When a N_O center in MgO (net spin 1 μB at charge 0 and 0 μB at charge -1) is calculated with r2SCAN (remark: such energies were too low in their lab check), the Eem for electron capture at q = 0 (vertical, if radiative) is 2.68 eV, the vertical electron photoionization energy of the defect in charge state -1 is 5.09 eV, the classical (Franck-Condon) emission energy for radiative hole capture at charge -1 is 0.60 eV and the Franck-Condon photoionization energy for hole release from charge 0 is 3.02 eV.